First-principles data

monoclinic LiRuO3 (C2/m, no. 12), neutral missing O atom (VO) (site 1 of 2), 30-atom cell, from the pure elements; DFT-r2SCAN; formation energy: 3.0 eV
tetragonal MgYSn2 (I-42m, no. 121), neutral missing Mg atom (VMg), 32-atom cell, from the pure elements; DFT-PBEsol; formation energy: 1.4 eV
tetragonal CrPt6Ni (P4/mmm, no. 123), neutral missing Pt atom (VPt) (next to 4 Ni and 8 Pt), 32-atom cell, from the pure elements; MACE-MPA-0 (machine-learned potential); formation energy: 1.6 eV
monoclinic CsBC4N4 (C2/c, no. 15), neutral missing B atom (VB), 40-atom cell, from the pure elements; MACE-MPA-0+D3(BJ) (machine-learned potential); formation energy: 2.0 eV